Computed values

amorphous La2Si2O7, reaction Si-O + NH3 → Si-NH2 + H-O of one molecule with one Si-O bond, at one 1.63 Å bond picked for a low transition state, with the attacked Si bonded to 4 O, and the leaving O to 1 Si and 2 La at angles of 100° and 130° to the bond, in the product by r2SCAN+rVV10 (remark: a learned potential made the glass; other bonds change too) => internuclear distance r between the attacked silicon and the leaving oxygen 3.29 angstrom, distance of the molecule's nitrogen atom from the attacked silicon atom 1.74 angstrom, internuclear distance r from the transferred H to the N of the attacking molecule 3.18 angstrom, interatomic distance between the departing O and the migrating H 0.98 angstrom
amorphous phase of Y2Si2O7, reaction Si-O + HF → Si-F + H-O of one molecule with one Si-O bond, at one 1.67 Å bond picked as typical, with the attacked Si bonded to 4 O, and the leaving O to 2 Si at an angle of 123° to the bond, in the product by r2SCAN+rVV10 (remark: a learned potential made the glass; other bonds change too) => internuclear distance r between the attacked silicon and the leaving oxygen 3.18 angstrom, distance of the molecule's fluorine atom from the attacked silicon atom 1.65 angstrom, internuclear distance r from the transferred H to the F of the attacking molecule 3.35 angstrom, interatomic distance between the departing O and the migrating H 0.98 angstrom
amorphous phase of HfSiO4, reaction Si-O + CH3OH → Si-OCH3 + H-O of one molecule with one Si-O bond, at one 1.66 Å bond picked as typical, with the attacked Si bonded to 4 O, and the leaving O to 1 Si and 2 Hf at angles of 100° and 101° to the bond, with the molecule beside it, before it reacts by r2SCAN+rVV10 (remark: a learned potential made the glass; other bonds change too) => internuclear distance r between the attacked silicon and the leaving oxygen 1.66 angstrom, distance of the molecule's oxygen atom from the attacked silicon atom 2.80 angstrom, internuclear distance r from the transferred H to the O of the attacking molecule 0.99 angstrom, interatomic distance between the departing O and the migrating H 3.31 angstrom
low-k organosilicate glass (SiCOH) with a 1:3 CH3:Si ratio (Si30C10O55H30 supercell), reaction Si-O + H2S → Si-SH + H-O of one molecule with one Si-O bond, at one 1.63 Å bond picked for a low product, with the attacked Si bonded to 3 O and 1 C, and the leaving O to 2 Si at an angle of 151° to the bond, with the molecule beside it, before it reacts by r2SCAN+rVV10 (remark: the glass is a bond-switching model) => internuclear distance r between the attacked silicon and the leaving oxygen 1.64 angstrom, distance of the molecule's sulfur atom from the attacked silicon atom 3.89 angstrom, internuclear distance r from the transferred H to the S of the attacking molecule 1.34 angstrom, interatomic distance between the departing O and the migrating H 2.08 angstrom
ordinary-density a-SiO2 constructed with a bond-switching algorithm, reaction Si-O + HCl → Si-Cl + H-O of one molecule with one Si-O bond, at one 1.62 Å bond picked as typical, with the attacked Si bonded to 4 O, and the leaving O to 2 Si at an angle of 156° to the bond, in the product by r2SCAN+rVV10 (remark: the glass is a bond-switching model; the attacked bond doesn't fully break) => internuclear distance r between the attacked silicon and the leaving oxygen 1.81 angstrom, distance of the molecule's chlorine atom from the attacked silicon atom 2.23 angstrom, internuclear distance r from the transferred H to the Cl of the attacking molecule 3.67 angstrom, interatomic distance between the departing O and the migrating H 1.03 angstrom
borosilicate glass with four B to 15 Si (modelled as Si30B8O72), reaction Si-O + HCl → Si-Cl + H-O of one molecule with one Si-O bond, at one 1.62 Å bond picked for a low transition state, with the attacked Si bonded to 4 O, and the leaving O to 2 Si at an angle of 127° to the bond, at the transition state by r2SCAN+rVV10 (remark: the glass is a bond-switching model) => internuclear distance r between the attacked silicon and the leaving oxygen 1.78 angstrom, distance of the molecule's chlorine atom from the attacked silicon atom 2.45 angstrom, internuclear distance r from the transferred H to the Cl of the attacking molecule 1.85 angstrom, interatomic distance between the departing O and the migrating H 1.04 angstrom
amorphous phase of Al2SiO5, reaction Si-O + HCl → Si-Cl + H-O of one molecule with one Si-O bond, at one 1.6 Å bond picked for a low transition state, with the attacked Si bonded to 4 O, and the leaving O to 1 Si and 1 Al at an angle of 115° to the bond, in the product by r2SCAN+rVV10 (remark: a learned potential made the glass; other bonds change too; the molecule falls apart with no barrier; the attacked bond doesn't fully break) => internuclear distance r between the attacked silicon and the leaving oxygen 1.74 angstrom, distance of the molecule's chlorine atom from the attacked silicon atom 2.22 angstrom, internuclear distance r from the transferred H to the Cl of the attacking molecule 2.34 angstrom, interatomic distance between the departing O and the migrating H 0.97 angstrom
amorphous Si40O70 (SiOₓ, x = 1.75), reaction Si-O + HBr → Si-Br + H-O of one molecule with one Si-O bond, at one 1.65 Å bond picked for a low transition state, with the attacked Si bonded to 3 O and 1 Si, and the leaving O to 2 Si at an angle of 135° to the bond, in the product by r2SCAN+rVV10 (remark: the glass is a bond-switching model) => internuclear distance r between the attacked silicon and the leaving oxygen 3.09 angstrom, distance of the molecule's bromine atom from the attacked silicon atom 2.25 angstrom, internuclear distance r from the transferred H to the Br of the attacking molecule 3.26 angstrom, interatomic distance between the departing O and the migrating H 0.97 angstrom
amorphous SiOCN with 11 at.% H (Si40O40N18C10H14 model), reaction Si-O + H2S → Si-SH + H-O of one molecule with one Si-O bond, at one 1.66 Å bond picked as typical, with the attacked Si bonded to 2 O, 1 N and 1 C, and the leaving O to 2 Si at an angle of 120° to the bond, at the transition state by r2SCAN+rVV10 (remark: the glass is a bond-switching model; the attacked bond doesn't fully break) => internuclear distance r between the attacked silicon and the leaving oxygen 1.80 angstrom, distance of the molecule's sulfur atom from the attacked silicon atom 2.68 angstrom, internuclear distance r from the transferred H to the S of the attacking molecule 2.01 angstrom, interatomic distance between the departing O and the migrating H 1.03 angstrom